DFT results

Within PBE+D3, Ga₈P₇As (space group Cm, no. 8) (remark: doubtful: it includes the strain energy of another functional's geometry) is found to have an enthalpy of formation of -0.31 eV atom⁻¹.
Within DFT (PBE), VGeSi (space group I4mm, no. 107) is found to have an enthalpy of formation of -0.24 eV atom⁻¹.
Ta₈C₅ (space group R3̄m, no. 166) was studied in DFT (PBE), where its enthalpy of formation equals -0.60 eV atom⁻¹.
Within r2SCAN meta-GGA, Sn₂GeSiO₈ (space group C2/m, no. 12) is found to have an enthalpy of formation of -2.05 eV atom⁻¹.
FeBN₂ (space group P6̄m2, no. 187) was studied in DFT-LDA (remark: doubtful: it includes the strain energy of another functional's geometry), where its enthalpy of formation equals -0.13 eV atom⁻¹.
ZnAg₇ (space group Pmm2, no. 25) was studied in MACE-MPA-0 (machine-learned potential), where its enthalpy of formation equals -0.01 eV atom⁻¹.
In₂Ga₃AlP₆ (space group P3m1, no. 156) was studied in DFT (PBEsol), where its enthalpy of formation equals -0.34 eV atom⁻¹.
Re₃MoTe₈ (space group P6̄m2, no. 187) was studied in PET-OMat-S (machine-learned potential) (remark: doubtful: it includes the strain energy of another functional's geometry), where its enthalpy of formation equals 0.07 eV atom⁻¹.
Within DFT (PBEsol), Zr2CN (space group P4/mmm) is found to have an enthalpy of formation of -1.50 eV atom⁻¹.
Within DFT (PBEsol), Cd₈S₃Se₅ (space group P2/m, no. 10) is found to have an enthalpy of formation of -0.49 eV atom⁻¹.
Within DFT (PBEsol), CoNi₃CuAl₅ (space group P4mm, no. 99) is found to have an enthalpy of formation of -0.58 eV atom⁻¹.
HfZrCl₄F₄ (space group P2, no. 3) was studied in DFT-LDA, where its enthalpy of formation equals -3.15 eV atom⁻¹.
MgIn₃ (space group P4/mmm, no. 123) (P4/mmm starting geometry) was studied in SevenNet-l3i5 (machine-learned potential), where its enthalpy of formation equals -0.04 eV atom⁻¹.
Within DFT (PBE), TaCu (space group R3̄m, no. 166) is found to have an enthalpy of formation of 0.26 eV atom⁻¹.
Within PBE+D3(BJ), PbGeAs₂ (space group R3m, no. 160) is found to have an enthalpy of formation of 0.16 eV atom⁻¹.
Within PBE+D3(BJ), AsSb₃Se₃Te₃ (space group R3m, no. 160) is found to have an enthalpy of formation of -0.17 eV atom⁻¹.
Within r2SCAN meta-GGA, GeSc₂S₄ (space group I4̄m2, no. 119) (remark: doubtful: it includes the strain energy of another functional's geometry) is found to have an enthalpy of formation of -1.56 eV atom⁻¹.
Within PBE+U, MgGd₃Co₈ (space group R3m, no. 160) is found to have an enthalpy of formation of -0.13 eV atom⁻¹.
Within DFT (PBEsol), Pd₂CoNiGe₂ (space group P6̄m2, no. 187) is found to have an enthalpy of formation of -0.34 eV atom⁻¹.
Within PBE+D3(BJ), InGaSSe (space group P-6m2) is found to have an enthalpy of formation of -0.55 eV atom⁻¹.
Within DFT (PBEsol), CaPbTi₂O₆ (space group P4/mmm, no. 123) is found to have an enthalpy of formation of -2.81 eV atom⁻¹.
Ti₃C₂ MXene (space group P6₃/mmc, no. 194) was studied in LAK (remark: doubtful: it includes the strain energy of another functional's geometry), where its enthalpy of formation equals -0.77 eV atom⁻¹.
Within PBE+U, CsFeZrO4 (space group Imm2) is found to have an enthalpy of formation of -2.63 eV atom⁻¹.
Within DFT (PBE), ZrTi3Si4 (space group P21/m) (remark: doubtful: it includes the strain energy of another functional's geometry) is found to have an enthalpy of formation of -0.79 eV atom⁻¹.
Within DFT (PBEsol), YbSnWO₆ (space group P4mm, no. 99) is found to have an enthalpy of formation of -2.26 eV atom⁻¹.
Within DFT (PBE), Na₂H₂AsI (space group Pm, no. 6) is found to have an enthalpy of formation of -0.44 eV atom⁻¹.
PbSSe4 (space group Pmn21) was studied in rev-vdW-DF2, where its enthalpy of formation equals 0.00 eV atom⁻¹.
Within BLYP, cubic SbNa₃ (space group Fm3̄m, no. 225) is found to have an enthalpy of formation of -0.51 eV atom⁻¹. As measured, SbNa3 (P63/mmc) has a formation enthalpy of -219.5 kJ/mol (298 K).
Within WC, Au₃Zn (space group Pm3̄m, no. 221) is found to have an enthalpy of formation of -0.13 eV atom⁻¹.
HfTi₃Si₄ (space group Pmc2₁, no. 26) was studied in PET-OMAD-S (machine-learned potential), where its enthalpy of formation equals -0.85 eV atom⁻¹.
Within DFT-LDA, NbWSn2S8 (space group Pmm2) (remark: doubtful: it includes the strain energy of another functional's geometry) is found to have an enthalpy of formation of -0.55 eV atom⁻¹.
NaMg2Ta3O10 (space group P4/mmm) was studied in BLYP (remark: doubtful: it includes the strain energy of another functional's geometry), where its enthalpy of formation equals -2.74 eV atom⁻¹.